Simulation summary

crystal; symmetry; method; DOS near EF (about ±0.4 eV) [states/eV per atom]
monoclinic Hf3CN2; #11; LDA; 0.257
monoclinic Hf2NbTi3C6; #12; r²SCAN; 0.187